DFT results

transition-state theory on HSE06-D3(BJ)//r2SCAN+rVV10 gives the reaction O-H* + Hf(MeCp)2Me(OMe) → O-Hf(MeCp)2(OMe)* + CH4 (Hf(MeCp)2Me(OMe) = methoxo(methyl)bis(methylcyclopentadienyl)hafnium) at a full inhibitor layer of acetylacetone (enol) (bound by Hacac + OH* → C5H7O2* + H2O; 3.3 per nm²), less one molecule per cell, on a-HfO2 (6.7 OH/nm²) (1.19 nm² cell, gas at 10 Pa) (remark: not checked against measurements; an unconfirmed saddle; one patch of a glass that a learned potential made; the separated products may be too high; with estimated vibrations) a log10 of net reaction events per site per second at 150 °C, disregarding competing reactions of -18.1, a log10 of net reaction events per site per second at 250 °C, disregarding competing reactions of -15.6 and a log10 of net reaction events per site per second at 350 °C, disregarding competing reactions of -13.9.